First-principles data

When CoAuAs2S2 (P21) (+3% biaxial strain in the (010) plane, other dimensions held) is calculated with DFT (PBE), the density of states within about 0.4 eV of the Fermi level is 0.550 states/eV per atom, the energy relative to the unstrained cell is 20.65 meV/atom and the mean in-plane stress, positive in tension is 5.893 GPa. When AlBN2 (#156) is calculated with r2SCAN+D3(BJ), the density of states within about 0.4 eV of the Fermi level is 0.221 states/eV per atom. When PdNi7Ge4Si4 (#6) ((001) in-plane biaxial strain of +0.75%) is calculated with DFT (PBE), the density of states within about 0.4 eV of the Fermi level is 0.326 states/eV per atom, the energy relative to the unstrained cell is 0.808 meV/atom and the mean in-plane stress, positive in tension is 1.319 GPa. We ran r2SCAN+SOC on NbW3S8 (Pmm2) and found that its density of states within about 0.4 eV of the Fermi level is 0.214 states/eV per atom.